Crystal	Functional	Result
Sr0.5Ba0.5HfO3/BaGe0.25Sn0.75O3 heterojunction, coherently strained to (001)-oriented Sr0.5Ba0.5HfO3	a dielectric-dependent hybrid with spin–orbit coupling	hole barrier from the first layer into the second -0.201 eV; calculated first layer's gap 6.000 eV; calculated second layer's gap 2.258 eV
IrSn₂ on Si(110)	r2SCAN	interface energy 0.67 J/m²